DFT results

rev-vdW-DF2 gives Hf4O4TeS3 (I4mm) a ΔEf of -2.6 eV/atom.

HSE06+D3(BJ) gives C18H15ClF3NO (P1) (remark: doubtful: it includes the strain energy of another functional's geometry) a ΔEf of -0.3 eV/atom.

PET-OMat-S (machine-learned potential) gives Sn8Ni (P-62m) a ΔEf of 0.0 eV/atom.

rev-vdW-DF2 gives TaHfSe4 (P-3m1) a ΔEf of -1.0 eV/atom.

MACE-MPA-0 (machine-learned potential) gives AlPt6Zr (P4/mmm) a ΔEf of -0.9 eV/atom.

LDA predicts that Y3Ru2Al (P4/mmm) has a ΔEf of -0.4 eV/atom.

PET-OMat-S (machine-learned potential) gives BiCeTe (P4/nmm) a ΔEf of -1.0 eV/atom.

SevenNet-l3i5 (machine-learned potential) gives MnRhP (P-62m) a ΔEf of -0.5 eV/atom.

SOGGA gives PtVSe3Te (C2/m) (remark: doubtful: it includes the strain energy of another functional's geometry) a ΔEf of -0.4 eV/atom.

PBEsol gives LaPb (Pm-3m) a ΔEf of -0.5 eV/atom.

PBEsol predicts that MoFeMn2O6 (R3) (remark: doubtful: the run may have ended in a false, metastable or unconverged electronic or spin state) has a ΔEf of -1.6 eV/atom.

vdW-DF3-opt1 gives Ag3CuSe2 (R32) (remark: doubtful: it includes the strain energy of another functional's geometry) a ΔEf of 0.0 eV/atom.

PBEsol predicts that Pt2MnSb (I4/mmm) has a ΔEf of -0.2 eV/atom.

PBEsol predicts that Sn3Cu (Pm-3m) has a ΔEf of 0.2 eV/atom.

r²SCAN predicts that Zr2Hf3C4N (R3m) has a ΔEf of -1.3 eV/atom.

PET-OMat-S (machine-learned potential) gives Nb2Rh (Fmmm) a ΔEf of -0.2 eV/atom.

r²SCAN gives IrZr2Si2 (Immm) a ΔEf of -1.1 eV/atom.

PBEsol gives PbMnZnF6 (P312) a ΔEf of -2.3 eV/atom.

MACE-MPA-0 (machine-learned potential) predicts that GaNi4Mn4Nb4Si3 (P-43m) has a ΔEf of -0.2 eV/atom.

MACE-MPA-0 (machine-learned potential) predicts that V2MoC (Cmcm) has a ΔEf of -0.2 eV/atom.

PBEsol gives Ga3Ni12Ir (P4/mmm) a ΔEf of -0.2 eV/atom.

MACE-MPA-0 (machine-learned potential) predicts that AuMgBaSi2 (I-4m2) has a ΔEf of -0.4 eV/atom.

PET-OMat-S (machine-learned potential) predicts that Ag2Pd5Te (I4mm) has a ΔEf of -0.1 eV/atom.

SevenNet-0 (machine-learned potential) predicts that AlNi7 (Fm-3m) has a ΔEf of -0.2 eV/atom.